First-principles data

crystal, system, theory, remark, result
the reaction Al(C2H5)3I* + Cu* → Al(C2H5)2I* + Cu(C2H5)* on Al/Cu-terminated η2-CuAl(001) (axes b < c < a), -, rev-vdW-DF2, this method puts whole depositions too far uphill, ΔE_rxn (species adsorbed separately) -0.84 eV
the reaction AlO* → Al* + O* on Al/Ru-terminated RuAl(110), -, RPBE//rev-vdW-DF2, this method puts whole depositions too far uphill, ΔE_rxn (species adsorbed separately) -0.06 eV
"hydroxylated monoclinic HfO2 (-111) with terminal OH, bridging OH and H2O densities of 2.3, 2.3 and 2.3 nm⁻² respectively", "reaction O-H* + GaMe3 → O-GaMe2* + CH4 (first ligand exchange), surface cell area 1.31 nm²", r²SCAN+rVV10, not checked against measurements, "ΔE_rxn from the separated reactants to the separated products -2.06 eV; reaction energy at the most stable site found, from separated reactants to separated products -2.24 eV; reaction energy to the adsorbed product state, referenced to the separated reactants, before desorption -2.35 eV; desorption energy E_des (gaseous product) 0.29 eV"
the reaction H2O2* → OOH* + H* on Ir(111) precovered with 1.9 (MeCp) per nm², 1.61 nm² cell, RPBE//rev-vdW-DF2, not checked against measurements; an adsorbed state may be short-lived, ΔE_rxn (species adsorbed separately) -0.08 eV
the reaction HCN* → CN* + H* on Rh(100), -, optB88-vdW//rev-vdW-DF2, not checked against measurements, ΔE_rxn (species adsorbed separately) -0.06 eV
pristine Cu(111) surface, "reaction W(CO)5* → W(CO)4* + CO* (further dissociation; following W(CO)6 → W(CO)5* + CO*; the grafted W is bonded to four Cu of the surface), surface cell area 0.88 nm²", rev-vdW-DF2//r²SCAN+rVV10, not checked against measurements, reaction energy ΔE 0.54 eV
"a-SiOCN (11 at.% H, Si40O40N18C10H14 supercell)", "reaction Si-O + CH3OH → Si-OCH3 + H-O of one molecule with one Si-O bond, one scissile bond of 1.63 Å selected for a low-lying transition state, with 4 O around the target Si and 2 Si around the leaving O, whose other bond is at 156° to it", r²SCAN+rVV10, this method missed its lab check on reaction energies; the glass is a bond-switching model, "reaction energy ΔE referenced to the isolated molecule and the bare glass, negative if favorable -0.89 eV"
reaction Ti(CH3NCH2)(N(CH3)2)2(Cp)* → Ti(N(CH3)2)2(Cp)* + CH3NCH2* on Si/Ti-terminated C54-TiSi2(131) (axes a < b < c), -, RPBE//rev-vdW-DF2, this method puts whole depositions too far uphill; a bond is so stretched that an adsorbate may be little more than its pieces, ΔE_rxn (species adsorbed separately) -1.84 eV
dissociation of adsorbed SiCl2N(CH3)2 into SiClN(CH3)2* and Cl* on Si-terminated Mo5Si3(110), -, RPBE//rev-vdW-DF2, not checked against measurements, ΔE_rxn (species adsorbed separately) -0.67 eV
dissociation of SiI3CH3* into SiI2CH3* and I* on the Si-terminated HfSi(210) surface (lattice parameters b < c < a), -, RPBE//rev-vdW-DF2, not checked against measurements; an adsorbate has partly split, ΔE_rxn (species adsorbed separately) -1.07 eV
reaction Ni(iPr-dad)* → Ni* + iPr-dad* on Al-terminated NiAl(100), "iPr-dad: 1,4-diisopropyl-1,4-diazabutadiene", optB88-vdW//rev-vdW-DF2, this method puts whole depositions too far uphill, ΔE_rxn (species adsorbed separately) -0.47 eV
hydroxylated rutile SnO2(110) with 4.7 terminal and 4.7 bridging OH groups per nm², "reaction O-Sn(NMe2)3* + OH → O-Sn(NMe2)2(OH)* + NMe2 (ligand's substitution by a radical; following O-H* + Sn(NMe2)4 → O-Sn(NMe2)3* + HNMe2; the grafted Sn is bonded to one O and one OH of the surface), surface cell area 1.29 nm²", rev-vdW-DF2//r²SCAN+rVV10, not checked against measurements; sensitive to the slab's thickness; the starting surface has a lower form, ΔE_rxn from the separated reactants to the separated products -1.63 eV
the reaction Zn(C2H5)(acac)* → Zn(acac)* + C2H5* on Co(0001), acac: acetylacetonate, RPBE//rev-vdW-DF2, this method puts whole depositions too far uphill; a bond is so stretched that an adsorbate may be little more than its pieces, ΔE_rxn (species adsorbed separately) -0.96 eV
reaction HfH(cyclo[CCHCHCHCH])* → HfH* + cyclo[CCHCHCHCH]* on Hf/N-terminated HfN(100), -, optB88-vdW//rev-vdW-DF2, this method puts whole depositions too far uphill, ΔE_rxn (species adsorbed separately) 1.69 eV
reaction Si2H6* → SiH3SiH2* + H* on Si-terminated tetragonal MoSi2(112) precovered with 3.6 (Cp) per nm², 1.65 nm² surface supercell, r²SCAN+rVV10//rev-vdW-DF2, not checked against measurements; the search may have missed a lower arrangement of the layer, ΔE_rxn (species adsorbed separately) 0.00 eV
hydrogen-passivated Si0.5Ge0.5(100)-2×1 surface with a single H bonded to every dimer atom, "etch step (*Ge)2(*SiH)Ge• + IF5(g) → (*Ge)2(*SiH)GeF + IF4(g) (the dangling bond taking F from IF5), 1.22 nm² supercell", r²SCAN+rVV10, not checked against measurements; one random arrangement of the alloy; other bonds change too, ΔE (separated reactants → separated products) -0.74 eV; E(adsorbed products) − E(separated reactants) -2.38 eV; desorption energy E_des of the volatile product 1.64 eV
amorphous SiC:H with a hydrogen content of 42 at.% (simulation cell Si40C44H60), "reaction Si-C + H2S → Si-SH + H-C of one molecule with one Si-C bond, site picked for a low product: 1.89 Å bond, attacked Si coordinated by 4 C, leaving C coordinated by 1 H and 3 Si at 84°, 113°, 116° to the bond", r²SCAN on r²SCAN+rVV10 geometries, the same calculation in r2SCAN+rVV10 missed its lab check on reaction energies; the glass is a bond-switching model, "reaction energy ΔE referenced to the isolated molecule and the bare glass, negative if favorable -0.71 eV"
non-crystalline ZrO2, "reaction Zr-O + CH3OH → Zr-OCH3 + H-O of one molecule with one Zr-O bond, one bond chosen for a low-lying TS, d(Zr–O) = 2.02 Å, ∠Zr–O–Zr = 130° and 132° from this bond, 6 O on the attacked Zr, 3 Zr on the leaving O", rev-vdW-DF2 on r²SCAN+rVV10 geometries, the same calculation in r2SCAN+rVV10 missed its lab check on reaction energies; a learned potential made the glass; other bonds change too; the search is unsure in glasses with a metal; the attacked bond doesn't fully break, "reaction energy ΔE referenced to the isolated molecule and the bare glass, negative if favorable 0.51 eV"
dmap release from adsorbed SiI2OCH(CH2N(CH3)2)(CH3) to give adsorbed dmap and adsorbed SiI2 on Ni/Si-terminated NiSi(010) (axes b < a < c), dmap: 1-dimethylamino-2-propoxide, rev-vdW-DF2, not checked against measurements; the surface itself rearranges, ΔE_rxn (species adsorbed separately) -0.57 eV
reaction Al(N(CH3)2)3I* → Al(N(CH3)2)2I* + N(CH3)2* on Al-terminated D023-ZrAl3(110), -, r²SCAN+rVV10//rev-vdW-DF2, this method puts whole depositions too far uphill, ΔE_rxn (species adsorbed separately) -1.39 eV
the reaction AlH3* → AlH2* + H* on Al/Cu-terminated θ-CuAl2(101), -, RPBE//rev-vdW-DF2, this method puts whole depositions too far uphill, ΔE_rxn (species adsorbed separately) -0.12 eV
surface reaction CH3CH2I_ads → C2H5_ads + I_ads on Mo(110) with 5.3 × 10¹⁴ cm⁻² of preadsorbed Br, 1.12 nm² surface supercell, RPBE//rev-vdW-DF2, "not checked against measurements; the layer rearranges into a higher form than its reference, and a lower one may exist", ΔE_rxn (species adsorbed separately) -0.73 eV
the reaction HCl* + O* → OH* + Cl* on Si/Ti-terminated Ti5Si3(0001), -, optB88-vdW//rev-vdW-DF2, not checked against measurements; the program warned about an electronic state; an adsorbed atom has sunk below the surface, ΔE_rxn (species adsorbed separately) -1.15 eV
reaction Si3H8* → SiH3SiHSiH3* + H* on Si-terminated IrSi(011) (axes b < a < c) precovered with 2.5 CH2CHCH2 per nm², 1.57 nm² surface supercell, RPBE//rev-vdW-DF2, "not checked against measurements; it may split as it lands; the layer rearranges into a higher form than its reference, and a lower one may exist; an adsorbate has partly split", ΔE_rxn (species adsorbed separately) -0.76 eV
anatase TiO2(001) surface hydroxylated with 4.7 singly coordinated (terminal) OH per nm², "reaction O-Ti(NMe2)3* + O3 → O-Ti(NMe2)2(NMeCH2-OOOH)* (oxidant's insertion; following O-H* + Ti(NMe2)4 → O-Ti(NMe2)3* + HNMe2; the grafted Ti is bonded to one O of the surface), surface cell area 1.28 nm²", rev-vdW-DF2//r²SCAN+rVV10, not checked against measurements; the starting surface has a lower form, energy change on going from the separated reactants to the product -2.11 eV
the reaction Ni(iPr-dad)2* + O* → Ni(iPr-dad)* + CH3CH(CH3)NCH(O)CHNCH(CH3)CH3* on Ni(111), "iPr-dad: 1,4-diisopropyl-1,4-diazabutadiene", rev-vdW-DF2, this method puts whole depositions too far uphill, ΔE_rxn (species adsorbed separately) 0.36 eV
the reaction CH3C(CH3)NCHCH* → CH3C(CH3)N* + C2H2* on Al-terminated Ni2Al3(10-11), -, optB88-vdW//rev-vdW-DF2, not checked against measurements, ΔE_rxn (species adsorbed separately) -1.03 eV
(110) CuCl surface, "ligand transfer Cl* + BBr3 → Br* + BClBr2, which hands Br to a top Cu atom (originally bonded to 3 Cl), surface unit cell of 1.60 nm²", rev-vdW-DF2//r²SCAN+rVV10, "not checked against measurements; the ligand ends on another atom; the whole slab distorted, so it may not be the real surface", ΔE_rxn (separated reactants → separated products) -0.11 eV
SiH2* → SiH* + H* on Pt(111), -, RPBE//rev-vdW-DF2, not checked against measurements, ΔE_rxn (species adsorbed separately) -0.76 eV
otherwise H-covered C(001)-2×1 (diamond), "reaction PH2* → PH* + H* (decomposition of an adsorbed fragment; the group's H moves to a surface C atom that is bonded to its site) at the two atoms of one dimer (C-PH2 and bare C), surface cell area 1.01 nm²", r²SCAN+rVV10, not checked against measurements, reaction energy ΔE -1.01 eV
the reaction W(CH3)6* + H* → W(CH3)5* + CH4* on W(110), -, r²SCAN+rVV10//rev-vdW-DF2, this method puts whole depositions too far uphill, ΔE_rxn (species adsorbed separately) -3.56 eV
(111) surface of germanium with every outermost atom terminated by a single bromine atom, "etch step (*Ge)2GeBr2 → the surface without it + GeBr2(g) (GeBr2 leaving; once the site has reacted with 1 HBr), 1.25 nm² supercell", HSE06-D3(BJ)//r²SCAN+rVV10, not checked against measurements; includes the relief of any strain from the step before; includes the strain of a crowded layer, "ΔE to the adsorbed products, before desorption 0.23 eV"